First-principles data

The etch step (*Si)2(*SiH)SiF + HF(g) → (*Si)(*SiH)SiF2 + *SiH (HF breaking the Si-Si back bond; doped with As; As in place of a subsurface Si, two bonds from the site) on silicon (100) surface in the 2×1 reconstruction with one hydrogen atom at each end of every dimer (simulation cell of 1.18 nm²) was studied in r2SCAN+rVV10 (remark: a state is metallic, and so sensitive to the k-mesh), where its zero-point correction to the activation barrier (from the adsorbed state) equals -0.16 eV, its zero-point correction to the transition-state energy (relative to the separated reactants) equals -0.09 eV and its zero-point correction to the adsorption energy before reaction equals 0.07 eV.

Within r2SCAN+rVV10, the etch step F2(g) → F (on a further Ge and a further Si) + F (on the site's own Si), with the surface's Ge-Si parted (the first reaction of F2 near the Si-Ge dimer bond of (*Ge)2(*GeF)SiF) on 2×1-reconstructed Si₀.₅Ge₀.₅(100) surface, one F per dimer atom (reactant-state bonds at one Ge centre: r(Ge–F) = 1.74 Å, r(Ge–Si) = 2.40/2.41/2.46 Å, cell area = 1.22 nm²) (remark: one random arrangement of the alloy; the saddle may be that of another motion) is found to have a zero-point correction to the activation barrier (from the adsorbed state) of -0.01 eV and a zero-point correction to the transition-state energy (relative to the separated reactants) of 0.01 eV.

The reaction O-WF5* + H2O + H2O → O-WF4(OH)* + HF + H2O (co-reactant's ligand exchange; following O-H* + WF6 → O-WF5* + HF; the grafted W is bonded to one O of the surface) on low-cristobalite SiO₂(101) with 4.9 single silanol groups per square nanometre (A = 1.63 nm² per surface cell) was studied in r2SCAN+rVV10, where its zero-point correction to the activation barrier (from the adsorbed state) equals -0.04 eV, its zero-point correction to the transition-state energy (relative to the separated reactants) equals 0.18 eV, its zero-point correction to the co-adsorption energy of both molecules before reaction equals 0.21 eV and its zero-point correction to the reaction energy (from the separated reactants to the separated products) equals -0.02 eV.

The reaction Ru(dmbd)(CO)3 → C9H9O3Ru* + H* (dissociative adsorption; dmbd = 2,3-dimethylbutadiene) on Pt(111), with a quarter layer of O in fcc hollows (2×2) (A = 1.07 nm² per surface cell) was studied in r2SCAN+rVV10 (remark: its electronic state is in doubt), where its zero-point correction to the activation barrier (from the adsorbed state) equals -0.19 eV, its zero-point correction to the transition-state energy (relative to the separated reactants) equals -0.19 eV and its zero-point correction to the reaction energy (from the separated reactants to the product) equals -0.14 eV.